Si transport along the (11-23)/[1-100] symmetric tilt grain boundary in hexagonal close-packed Ru / r²SCAN (remark: this method missed its lab check) / migration barrier of the pair of substitutional Si and a vacancy on Ru sites (along [1-100]): 1.46 eV / migration barrier of the pair of substitutional Si and a vacancy on Ru sites (along [11-2-2]): 1.46 eV / migration barrier of the Si interstitial or interstitialcy (along [1-100]): 0.95 eV / migration barrier of the Si interstitial or interstitialcy (along [11-2-2]): 2.03 eV
amorphous SiO2 with a surface OH concentration of 4.1 per nm², reaction O-H* + O-TiBr3* → (O)2TiBr2* + HBr (later ligand exchange; following O-H* + TiBr4 → O-TiBr3* + HBr; the grafted Ti is bonded to one O and one OH of the surface), in-plane supercell area 1.45 nm² / RPBE//r2SCAN+rVV10 (remark: not checked against measurements; one patch of a glass that a learned potential made) / reaction energy (to the separated products): -0.06 eV / reaction energy (to the adsorbed products, before desorption): -0.01 eV / desorption energy of the gaseous product: -0.05 eV
bare Ni(111), ordered monolayer of the sulfonic acid C12H26O3S (R-SO3H → RSO3* + ½ H2, R = dodecyl), 3.85 molecules per nm², 1 per cell / optB88-vdW on rev-vdW-DF2 geometries (remark: not checked against measurements; noisy by about 0.05 eV) / work function of the uncoated surface: 5.39 eV
amorphous InZnO_x (In/Zn = 2/1), In atom (with a share of the trapped electrons; neighbours O at 2.07, 2.14 and 2.22 Å; nearest metal Zn at 2.58 Å; 1.84 Å from the defect) at an O vacancy (charge 0; the missing O was bonded to 3 In and 1 Zn; nearest metals Zn at 1.8 Å, In at 1.8 Å, In at 2.5 Å, In at 2.7 Å and Zn at 3.8 Å) / r2SCAN ΔSCF (remark: not checked against measurements; a learned potential made the glass) / core-level In 3d binding-energy shift (relative to its element's mean in the defect-free film): -0.55 eV
gaseous Ru(N2), name: (dinitrogen)ruthenium / binary-encounter-Bethe (BEB) theory on G0W0 levels//ωB97X-D3(BJ) (remark: not checked against measurements) / electron-impact ionization rate coefficient (Maxwellian electrons, kT = 2 eV): 1.7e-15 m³/s / electron-impact ionization rate coefficient (Maxwellian electrons, kT = 3 eV): 7.9e-15 m³/s / electron-impact ionization rate coefficient (Maxwellian electrons, kT = 5 eV): 3.2e-14 m³/s / electron-impact ionization rate coefficient (Maxwellian electrons, kT = 10 eV): 1.1e-13 m³/s
the gas-phase protolysis Al(NH2)2Cl + NH3 → Al(NH2)3 + HCl / collision-limit rate theory on PBE0-D3(BJ)//ωB97X-D3(BJ) (remark: the same calculation in ωB97M-V missed its lab check on rates; no saddle was found, and the real rate may be far lower) / log10 of an upper bound on the rate constant in cm³ molecule⁻¹ s⁻¹ (100 °C, high-pressure limit): -21.1 / log10 of an upper bound on the rate constant in cm³ molecule⁻¹ s⁻¹ (200 °C, high-pressure limit): -18.6 / log10 of an upper bound on the rate constant in cm³ molecule⁻¹ s⁻¹ (300 °C, high-pressure limit): -16.9 / log10 of an upper bound on the rate constant in cm³ molecule⁻¹ s⁻¹ (400 °C, high-pressure limit): -15.8
Ir(CO)(ads) on Ir(100) / optB88-vdW//rev-vdW-DF2 (remark: the same calculation in rev-vdW-DF2 missed its lab check) / formation energy (against Ir(s), CH4(g), H2O(g) and H2(g)): 1.25 eV
the aqueous cleavage of the Ge-Ge bond of GeH(OH)2-GeH3 (a cluster model of germanium) by NH2O⁻, 3 further explicit waters, etchant at 1 mol/L, associative path / LC-ωPBE-D3(BJ)/SMD//B3LYP-D4 (remark: this method missed its lab check; the change with temperature is unreliable; ωB97M-V's barriers for Ge and SiGe are far above those from measured etch rates) / log10 of the Eyring rate per bond in s⁻¹ (80 °C, 1 mol/L of etchant): -1.4
As vacancy close to the interface between Al2O3 and the As-terminated GaAs(001) surface, 9.4 Å into the GaAs from interface 1, the upper As-terminated (001) face of GaAs against Al2O3, at a site bonded to 4 Ga / r²SCAN (remark: one site in one model; a metastable level in HSE06; the defect moves or rebonds away from this site; not converged with the cell's size; the same calculation in HSE06 missed its lab check) / transition level above valence band of GaAs (-1/-2): 0.82 eV / transition level above valence band of GaAs (-2/-3): 0.46 eV
MgZn7Se8 (F-43m), Ta at the Mg position (Ta_Mg), ordered phase of the alloy / HSE / zero phonon line (electron capture at charge +2): 1.52 eV / relaxation energy (electron capture at charge +2): 0.29 eV / mean phonon energy (electron capture at charge +2): 25 meV / lower bound on the Huang Rhys factor (electron capture at charge +2): 11.5 / classical barrier to nonradiative capture (electron capture at charge +2): 1.31 eV / emission peak if radiative (electron capture at charge +2): 1.23 eV
2×1 reconstructed (001) surface of 3C-SiC covered with H, neutral Ga atom on Si's site, in-plane supercell area 1.52 nm² / rev-vdW-DF2//r2SCAN+rVV10 (remark: r2SCAN+rVV10 missed its lab check; a carrier lies partly on the slab's underside) / segregation energy from the ninth atomic layer to the top atomic layer (negative if favourable): -0.64 eV / segregation energy from the ninth atomic layer to the third atomic layer (between the dimer rows) (negative if favourable): 0.13 eV / segregation energy from the ninth atomic layer to the third atomic layer (under a dimer row) (negative if favourable): -0.04 eV / segregation energy from the ninth atomic layer to the top atomic layer, with that site's H gone to the gas as ½ H2 (negative if favourable): -0.89 eV
non-crystalline In–Ga–Zn oxide with [In]:[Ga]:[Zn] = 2:3:1, O atom (neighbours Ga at 1.88 Å (which has 5 O), Ga at 1.88 Å (4 O), In at 2.15 Å (6 O), Zn at 2.33 Å (5 O)), no defects, quench #6, broadening = 1 eV, energy calibrated to expt. ZnO peak / LAK with a full core hole on r2SCAN geometries (remark: such values missed their lab check; a learned potential made the glass) / onset of the O K-edge absorption (where the cross-section reaches 0.25 Mb): 532.94 eV / centroid of the O K-edge absorption (over 528 to 548 eV): 538.53 eV / peak energy of the O K-edge absorption (1st of 2 peaks): 535.1 eV / peak energy of the O K-edge absorption (2nd of 2 peaks): 537.7 eV
ligand redistribution ScHBr2(g) + BH3(g) → ScH2Br(g) + BH2Br(g) / r2SCAN-D4//ωB97X-D3(BJ) (remark: not checked against measurements) / reaction enthalpy at 298 K: 142.5 kJ/mol
gas-phase reaction between Si(CH3)4 and atomic F yielding Si(CH2)(CH3)3 and HF by abstraction / ωB97M-V//ωB97X-D3(BJ) / reaction enthalpy at 298 K: -135.7 kJ/mol / Gibbs energy of reaction at 100 °C and 1 bar: -153.4 kJ/mol / Gibbs energy of reaction at 200 °C and 1 bar: -157.9 kJ/mol / Gibbs energy of reaction at 300 °C and 1 bar: -162.4 kJ/mol / Gibbs energy of reaction at 400 °C and 1 bar: -166.9 kJ/mol
4H-SiC, B–S complex (B_Si–S_C), 4H polytype, charge 0, spin 1/2, on the hexagonal site of C and the hexagonal site of Si, about Cs symmetry, nucleus: Si with 4 C at 1.88 to 1.90 Å, 2.83 Å from the atom with the most spin / HSE (remark: the cell is far too small for this state; sensitive to the k-mesh) / net spin on the atom (in its Voronoi cell): 0.046 electrons / net p spin on the atom (in its PAW sphere): 0.005 electrons / net d spin on the atom (in its PAW sphere): 0.009 electrons
vitreous In2O3, one He atom, at one cell's bottleneck, in a ring of 3 In and 3 O atoms, centred 1.84 Å from the nearest atom of the undisturbed glass, closest contact He to O 1.99 Å / r2SCAN on r2SCAN+rVV10 geometries (remark: not checked against measurements; a learned potential made the glass; bonds of the glass change) / barrier to permeation (highest point of the easiest path through the glass, relative to the free gas): 1.95 eV / barrier to diffusion (highest point of the easiest path through the glass, relative to the lowest site): 1.43 eV